Relaxed structures from a DFT study of the gas-phase ligand exchange SiF2(CH2CH3)2 + Zn(C2H5)2 → SiF(CH2CH3)3 + Zn(C2H5)F

They can include metastable forms and fragments. Learned potentials proposed many of the starting structures.

A free molecule (4 C, 2 F, 10 H and 1 Si atoms, singlet), relaxed in ωB97X-D3(BJ):
17
pbc="F F F"
C -1.969 -0.824 -0.216
H -3.01 -0.632 -0.519
H -1.953 -1.782 0.328
H -1.38 -0.961 -1.138
C -1.409 0.317 0.645
H -2.029 0.468 1.545
H -1.436 1.272 0.093
Si 0.331 0.011 1.196
F 0.343 -1.237 2.203
F 0.832 1.275 2.045
C 1.542 -0.312 -0.166
H 2.537 -0.45 0.29
H 1.287 -1.277 -0.636
C 1.574 0.811 -1.212
H 2.313 0.609 -2.004
H 0.594 0.934 -1.702
H 1.835 1.778 -0.754

A free molecule (6 C, 1 F, 15 H and 1 Si atoms, singlet), relaxed in ωB97X-D3(BJ):
23
pbc="F F F"
C 2.528 0.341 1.404
H 3.149 0.018 2.254
H 2.065 1.303 1.681
H 3.202 0.537 0.555
C 1.465 -0.703 1.039
H 0.787 -0.88 1.893
H 1.94 -1.678 0.828
Si 0.431 -0.24 -0.444
F 1.42 -0.189 -1.728
C -0.311 1.462 -0.265
H -0.829 1.721 -1.204
H 0.508 2.194 -0.162
C -1.274 1.562 0.926
H -2.112 0.853 0.826
H -0.765 1.33 1.876
H -1.707 2.57 1.024
C -0.87 -1.532 -0.79
H -1.473 -1.673 0.124
H -0.353 -2.494 -0.959
C -1.774 -1.195 -1.983
H -2.347 -0.271 -1.803
H -2.501 -1.997 -2.19
H -1.182 -1.039 -2.899

The products' complex (8 C, 2 F, 20 H, 1 Si and 1 Zn atoms, singlet), relaxed in ωB97X-D3(BJ):
32
pbc="F F F"
C -1.167 2.842 -1.524
H -0.62 2.344 -2.341
H -0.473 3.562 -1.059
H -1.984 3.422 -1.982
C -1.694 1.823 -0.506
H -2.421 1.137 -0.971
H -2.233 2.334 0.312
Si -0.376 0.758 0.251
F 0.277 -0.157 -0.965
F -2.323 -1.351 -1.327
C 1.065 1.746 0.9
H 1.522 2.294 0.058
H 1.841 1.051 1.264
C 0.651 2.721 2.012
H 1.506 3.305 2.387
H -0.106 3.439 1.656
H 0.214 2.189 2.873
Zn -0.754 -2.1 -1.739
C 0.75 -3.196 -2.287
H 1.117 -2.781 -3.243
H 0.398 -4.215 -2.518
C 1.896 -3.243 -1.266
H 2.763 -3.809 -1.649
H 2.255 -2.234 -1.006
H 1.587 -3.728 -0.325
C -1.041 -0.441 1.508
H -1.368 0.138 2.39
H -1.95 -0.896 1.081
C -0.035 -1.523 1.924
H 0.869 -1.088 2.379
H 0.302 -2.119 1.059
H -0.467 -2.225 2.655
